DFT results

At the r2SCAN+U level, Ti2MnBa3O8 in P-3m1 (remark: has imaginary modes) shows a most imaginary phonon frequency of -78 cm-1, a highest phonon frequency of 894 cm-1 and a highest longitudinal phonon frequency at gamma of 885 cm-1.
At the HSE06 with spin–orbit coupling level, valence-band holes in Sb2OSe2 in C2/m shows a highest power factor over relaxation time (300 K) of 24 ×10¹⁰ W/(m K² s), a highest power factor over relaxation time (600 K) of 34 ×10¹⁰ W/(m K² s) and a highest power factor over relaxation time (900 K) of 38 ×10¹⁰ W/(m K² s).
At the r2SCAN+rVV10 level, Li2HgGeSe4 in I-42m shows a rms displacement along one axis at 0 K (Li) of 0.092 Å, a rms displacement along one axis at 0 K (Hg) of 0.046 Å, a rms displacement along one axis at 0 K (Ge) of 0.043 Å and a rms displacement along one axis at 0 K (Se) of 0.048 Å.
According to r2SCAN, HfLa2SrO6 in R3 (calculated at 600 K) has a frequency below which heat is carried (50%) of 45 cm-1 and a frequency below which heat is carried (90%) of 133 cm-1.
At the r2SCAN with spin–orbit coupling level, Ti2Ni2AlSb in I-42d (remark: The undoped crystal's own electrons and holes change the coefficient by 10 μV/K or more up to 10¹⁹ per cm³ at 600 K and up to 10²⁰ at 900 K, and the second set's often at heavier doping and lower temperature too. Those values, of which some even have their sign reversed, hang on the gap, and on giving electrons and holes the same relaxation time. HSE06 gives these bands a gap of 0.79 eV) shows a undoped Seebeck coefficient with scattering by density of states (600 K) of -576 μV/K and a undoped Seebeck coefficient with scattering by density of states (900 K) of -403 μV/K.
At the r2SCAN level, IrAlBiO6 in P-31c (calculated at 300 K) shows a lattice thermal conductivity (a) of 4.8 W/(m K), a lattice thermal conductivity (b) of 4.8 W/(m K) and a lattice thermal conductivity (c) of 4.0 W/(m K).
According to r2SCAN+U and HSE06, triple perovskite Ta2CoBa3O9 has a strongest infrared line of 213 cm-1, a strongest infrared line's intensity of 6353 km/mol, a total infrared intensity of 16756 km/mol and a highest polar longitudinal frequency of 813 cm-1.
According to r2SCAN with spin–orbit coupling, n-type conduction in AuRbF4 in I4/mcm (remark: The electrons are so heavy that they may hop rather than move in bands, which the calculation assumes) has a Seebeck coefficient at 300 K (doping 1e+18 per cm³) of -727 μV/K, a Seebeck coefficient at 300 K (doping 1e+19 per cm³) of -529 μV/K, a Seebeck coefficient at 300 K (doping 1e+20 per cm³) of -331 μV/K and a Seebeck coefficient at 300 K (doping 1e+21 per cm³) of -138 μV/K.